Simulation summary

gaseous Nb(iPr)F4, name: tetrafluoro(isopropyl)niobium
functional: binary-encounter-Bethe (BEB) theory on Hartree-Fock orbitals with an ωB97M-V threshold
remark: not checked against measurements
electron-impact ionisation rate coefficient for Maxwellian electrons at kT = 2 eV: 1.2e-16 m³/s
electron-impact ionisation rate coefficient for Maxwellian electrons at kT = 3 eV: 1.2e-15 m³/s
electron-impact ionisation rate coefficient for Maxwellian electrons at kT = 5 eV: 1e-14 m³/s
electron-impact ionisation rate coefficient for Maxwellian electrons at kT = 10 eV: 6.9e-14 m³/s